* In (space group P63/mmc): r2SCAN density of states within about 0.2 eV of the Fermi level 0.424 states/eV per atom, mean Fermi velocity 11.38 10⁵ m/s
* HfCoNiSi2 (space group I-4m2), (100) surface, 7.5 Å film: LDA density of states within about 0.2 eV of the Fermi level 0.783 states/eV per atom